{"formula": "CuMnAlF₆", "sg": "P3̄1c, #163", "xc": "PBE+U", "length of lattice vector a [Å]": 5.267, "unit-cell edge length c [Å]": 9.082}
{"formula": "TiVSi₄", "sg": "F222, #22", "case": "+2% biaxial strain parallel to (100), zero out-of-plane strain", "xc": "PET-OMAD-S (machine-learned potential)", "ΔE vs. the undeformed cell [meV per atom]": 12.09, "mean biaxial stress (tension positive) [GPa]": 7.117}
{"formula": "InBN₂", "sg": "R3m, #160", "xc": "PW91", "volume per atom [Å³ per atom]": 11}
{"formula": "YAl₄BN₆", "sg": "P3m1, #156", "case": "12 GPa", "xc": "PET-OMat-S (machine-learned potential)", "volume per atom [Å³ per atom]": 10}
{"formula": "CsCl-type AlRu", "xc": "revTPSS", "density of states N(E) averaged over approximately EF ± 0.2 eV [states/eV per atom]": 0.791, "mean Fermi speed [10⁵ m/s]": 5.566}
{"formula": "1T-SnSe₂", "case": "ε_[11̄00] = -1.5%, uniaxial", "xc": "PBE+D3(BJ)", "average transverse strain [%]": 0.479}
{"formula": "ZrSiC₂", "sg": "P6₃mc, #186", "xc": "GGA-PBEsol", "length of lattice vector a [Å]": 3.285, "unit-cell edge length c [Å]": 11.22, "calculated density [g cm⁻³]": 4.539, "mean NN distance [Å]": 1.972}
{"formula": "Li₃Ag", "sg": "Fm3̄m, #225", "xc": "r2SCAN+D3(BJ)", "c44 [GPa]": 21.19, "Hill-averaged Poisson ratio": 0.369}
{"formula": "Cs₂Te₃", "sg": "Cmc2₁, #36", "case": "strained +0.75% in shear between [100] and [010]", "xc": "GGA-PBEsol", "electron band mass [m_e]": 0.56}
{"formula": "Zr6CP5", "sg": "C2/m", "xc": "rSCAN", "calculated Eg [eV]": 0.0}
{"formula": "CuAl7", "sg": "C2/m", "case": "at 3 GPa", "xc": "PET-MAD-S 1.6 (machine-learned potential)", "volume per atom [Å³ per atom]": 15}
{"formula": "HfVS₄", "sg": "P3̄m1, #164", "xc": "LDA", "maximum spin magnetic moment on a single atom [Bohr magnetons]": 0.969}
{"formula": "CuLaOTe", "sg": "P4/nmm, #129", "xc": "GGA-PBEsol", "volume per atom [Å³ per atom]": 20}
{"formula": "TaSi₄C₂Ge₃", "sg": "R3m, #160", "xc": "r²SCAN", "density of states N(E) averaged over approximately EF ± 0.2 eV [states/eV per atom]": 0.326}
{"formula": "LiNbO₃", "sg": "C2/m, #12", "case": "ε_[010] = +0.8%, uniaxial", "xc": "LDA", "remark": "doubtful", "directional harmonic mean hole mass ⟨1/mh*⟩⁻¹ [m_e]": 1.397}
{"formula": "Sb₂SC", "sg": "P6₃/mmc, #194", "xc": "MACE-MPA-0 (machine-learned potential)", "Voigt–Reuss–Hill shear modulus [GPa]": 40.40, "Young's modulus E in the Hill approximation [GPa]": 106.3, "c11 [GPa]": 118.1, "c12 [GPa]": 64.76, "c13 [GPa]": 85.51, "c33 [GPa]": 200.4}